disilicon dinitride oxide, lattice N atom given an initial recoil energy, sinoite structure, axes c < b < a, bonded to 3 Si, 200-atom cell at 0 K, kicked along [0.34 0.45 -1], 51° from pointing at a bonded neighbour, on a line that passes 1.3 Å from the Si atom 1.1 Å ahead, one trajectory after a recoil of 17.2 eV / r2SCAN molecular dynamics / number of surviving N vacancies 1 / number of surviving O vacancies 0.00 / number of surviving Si vacancies 0.00 / number of surviving interstitials, off-site atoms and antisites 2 / number of same-species replacements 0.00 / final displacement of the primary knock-on atom 3.6 angstrom
silicon nitride, lattice N atom given an initial recoil energy, β-Si3N4 structure, off the threefold axes, bonded to 3 Si, 182-atom cell at 0 K, kicked along [-0.03 -0.1 0.13 1], 60° from pointing at a bonded neighbour, on a line that passes 0.3 Å from the Si atom 3.4 Å ahead, one trajectory after a recoil of 56.3 eV / r2SCAN molecular dynamics / number of surviving N vacancies 1 / number of surviving Si vacancies 0.00 / number of surviving interstitials, off-site atoms and antisites 1 / number of same-species replacements 0.00 / final displacement of the primary knock-on atom 3.4 angstrom